First-principles data

| Crystal | Case | Theory | Remark | log10 of the rate coefficient for desorption of the gaseous product in s⁻¹ at 250 °C | log10 of the reactive sticking coefficient at 250 °C |
|---|---|---|---|---|---|
| methylated a-SiO₂ (SiOCH model) with 2.8 Si-CH₃ and 1.4 OH per nm² | reaction O-H* + Ir(acac)3 → O-Ir(acac)2* + Hacac (Ir(acac)3 = tris(acetylacetonato)iridium) at a full inhibitor layer of (dimethylamino)trimethylsilane (bound by SiMe3(NMe2) + H* → SiC3H9* + C2H7N; 0.7 per nm²), 1.45 nm² cell, gas at 10 Pa | transition-state theory on rev-vdW-DF2//r²SCAN+rVV10 | not checked against measurements; one patch of a glass that a learned potential made; the slab may have a lower form; with estimated vibrations | 5.4 | -25.3 |